Computed values

Calculations on a C atom (bonded to 2 H, C and S) of intact adsorbed BuSH on bare Si(100), with buckled dimers (p(2×2)) (coverage 0.85 per nm²) with r2SCAN+rVV10 yield a bond length C-H of 1.09 Å, a bond length C-C of 1.52 Å, a bond length C-S of 1.83 Å and a height above the adsorbate-free surface's top heavy atom of 1.7 Å.

Calculations on a C atom (in C6H19HfN4; bonded to 3 H and C; one of 2 alike) of the adsorbed product of the step N-Hf(NEtMe)3* + N2H4 → N-Hf(NEtMe)2(NHNH2)* + HNEtMe (earlier: Hf(NEtMe)4 binds at N-H and loses NEtMe as HNEtMe) on β-Si₃N₄(0001) termination carrying 6.0 NH₂ + 6.0 NH per nm² (coverage 0.67 per nm²) with r2SCAN+rVV10 (remark: the product may have lower forms) yield a bond length C-H of 1.09 Å, a bond length C-C of 1.52 Å and a height above the adsorbate-free surface's top heavy atom of 2.2 Å.

Calculations on a C atom (in C4H13N2OZr; bonded to 3 H and N; C-N 1.45 Å) of the adsorbed product of the step O-Zr(NMe2)3* + H2O → O-Zr(NMe2)2(OH)* + HNMe2 (earlier: Zr(NMe2)4 binds at O-H and loses NMe2 as HNMe2) on α-cristobalite SiO2(101) with 4.9 single silanols per nm² (coverage 0.61 per nm²) with r2SCAN+rVV10 (remark: the product may have lower forms) yield a bond length C-H of 1.10 Å and a height above the adsorbate-free surface's top heavy atom of 3.9 Å.

With r2SCAN+rVV10, we obtain for a C atom (bonded to H and 2 C) of gaseous hexafluoroacetylacetone (enol) (Hhfac) (isolated molecule) a bond length C-H of 1.08 Å, a shortest bond length C-C of 1.36 Å and a longest bond length C-C of 1.43 Å.

Calculations on a C atom (in C6H13S; bonded to 3 H and C) of reacted HexSH (split into C6H13S (on Mo) and H (on Mo)) on uncovered (110) face of molybdenum (coverage 0.89 per nm²) with r2SCAN+rVV10 (remark: other products may be lower) yield a bond length C-H of 1.09 Å, a bond length C-C of 1.52 Å and a height above the adsorbate-free surface's top heavy atom of 3.7 Å.

Calculations on a C atom (bonded to 2 H, N and C; one of 3 alike) of intact adsorbed Hf(NEtMe)4 on bare monoclinic HfO2(-111) (coverage 0.76 per nm²) with r2SCAN+rVV10 yield a bond length C-H of 1.10 Å, a bond length C-N of 1.46 Å, a bond length C-C of 1.53 Å and a height above the adsorbate-free surface's top heavy atom of 4.0 Å.

With r2SCAN+rVV10, we obtain for a C atom (bonded to H, C and N, and to Ti of the surface; one of 2 alike) of intact adsorbed pyridine on bare TiN(100) (coverage 0.86 per nm²) a bond length C-H of 1.09 Å, a bond length C-C of 1.36 Å, a bond length C-N of 1.41 Å, a bond length C-Ti (to the surface) of 2.68 Å and a height above the adsorbate-free surface's top heavy atom of 2.3 Å.

Calculations on a C atom (bonded to 3 H and N; C-N 1.45 Å) of intact adsorbed ZrCp(NMe2)3 on clean α-Al₂O₃(0001) surface (coverage 0.73 per nm²) with r2SCAN+rVV10 (remark: partly dissociated, with a bond stretched by over 18%; at best metastable, as a reacted form is lower) yield a bond length C-H of 1.10 Å and a height above the adsorbate-free surface's top heavy atom of 4.2 Å.